monoclinic InGaZnO₄ (P2/m), V_Ga–W_In, ordered cation arrangement, at the In site with 6 O nearest neighbours, mean distance 2.19 Å, net magnetization 2 μB in charge state +2 and 1 μB in charge state +1 / r²SCAN + one-dimensional multiphonon theory with HSE06 coupling (remark: one charge would lose its carrier to a band; other routes probably dominate; such values missed their lab check badly, and real capture can be far faster) / direct multiphonon capture cross-section at 300 K (electron capture at charge +2) 7e-24 cm²
wurtzite AlN (P63mc), Cr on Al's site, net spin 4 μB at charge -1 and 5 μB at charge -2 / HSE06 + one-dimensional multiphonon theory (remark: such values missed their lab check badly, and real capture can be far faster) / direct multiphonon capture cross-section at 300 K (electron capture at charge -1) 5.4e-18 cm² / direct multiphonon capture cross-section at 150 K (electron capture at charge -1) 1.4e-18 cm² / direct multiphonon capture cross-section at 450 K (electron capture at charge -1) 9.2e-18 cm² / direct multiphonon capture coefficient at 300 K (electron capture at charge -1) 1.1e-10 cm³/s / activation energy of the capture cross-section near 300 K (electron capture at charge -1) 0.04 eV
β-Si₃N₄, Ge_Si–Ge_Si, total magnetization (μB): 1 for q = -1, 0 for q = -2, metastable minimum for q = -1 / HSE06 + one-dimensional multiphonon theory (remark: it has rearranged away from the named sites; one charge is never the lowest (negative U); such values missed their lab check badly, and real capture can be far faster) / direct multiphonon capture cross-section at 300 K (electron capture at charge -1) 1.2e-19 cm² / direct multiphonon capture cross-section at 150 K (electron capture at charge -1) 3.6e-21 cm² / direct multiphonon capture cross-section at 450 K (electron capture at charge -1) 6.8e-19 cm² / direct multiphonon capture coefficient at 300 K (electron capture at charge -1) 1.6e-12 cm³/s / activation energy of the capture cross-section near 300 K (electron capture at charge -1) 0.12 eV
corundum (Al₂O₃), V_O–C_O, spin-polarized, total moment 0 μB at charge state 0 and 1 μB at charge state -1 / HISS + one-dimensional multiphonon theory with HSE06 coupling (remark: a lower electronic state was found; such values missed their lab check badly, and real capture can be far faster) / direct multiphonon capture cross-section at 300 K (electron capture at charge 0) 1.2e-20 cm²
wurtzite GaN (P6₃mc), Hᵢ–S_N, total magnetization (μB): 1 for q = +1, 0 for q = 0, metastable minimum for q = +1 / r²SCAN + one-dimensional multiphonon theory with HSE06 coupling (remark: one charge is never the lowest (negative U); the pair isn't bound at some charges; from an extrapolated curve; such values missed their lab check badly, and real capture can be far faster) / direct multiphonon capture cross-section at 300 K (hole capture at charge 0) 8.6e-16 cm²
anatase (TiO₂), Mg_Ti center, spin-polarized, total moment 2 μB at charge state +2 and 1 μB at charge state +1 / DD-r²SCAN + one-dimensional multiphonon theory with HSE06 coupling (remark: the same atoms are lower as another defect; from an extrapolated curve; other routes probably dominate; such values missed their lab check badly, and real capture can be far faster) / direct multiphonon capture cross-section at 300 K (electron capture at charge +2) 3.3e-22 cm²